First-principles data

DFT (r2SCAN) gives the (100) surface of Mn3AlC [Pm-3m] (ending in MnAl over Mn2C) an E<sub>vac</sub> − E<sub>F</sub> of 4.2 eV.